Simulation summary

r2SCAN+U predicts that NaFe₄In₂SbO₁₂ in Pmna has an atomic volume of 11.7 Å³ per atom.
HSE06 gives Mn2MoF7 in C2221 a max. atomic moment of 4.27 μ_B, a Js of 0.00 T and a ferromagnetic stabilization energy relative to the lowest competing magnetic order of -24 meV per magnetic atom.
r2SCAN+rVV10 gives SiSe₂ (silicon(IV) selenide) in Cmce a net magnetic moment μ of 0.00 μ_B/atom.
r2SCAN predicts that Cr₃Mn₃In₂ in P4mm has an enthalpy of formation of 0.04 eV/atom.
r2SCAN gives MnFeB₂ in Amm2 a bulk modulus B of 240 GPa.
r2SCAN predicts that Mn₃Sc₂In₆Al₁₃O₃₆ in Cm has a noncollinear stabilization energy relative to the most stable collinear configuration of 14.1 meV per magnetic atom, a non-collinear energy gain ΔE at fixed cell and atomic positions of 11.2 meV per magnetic atom, a noncoplanar energy gain ΔE vs. the lowest collinear or coplanar spin arrangement of 0.0 meV per magnetic atom, a stabilization energy of the most stable spin configuration found, collinear or not, relative to the trial's own configuration of 14.1 meV per magnetic atom, a spin-spin angle θij of the nearest noncollinear pair of 126 ° and a net magnetization per magnetic atom after relaxation of the spin directions of 0.24 μ_B.
r2SCAN+U gives V₃O₄ in P2/c a net magnetic moment μ of 0.00 μ_B/atom.
r2SCAN gives Pd₃InSi₄ in Cm an atomic volume of 17.2 Å³ per atom.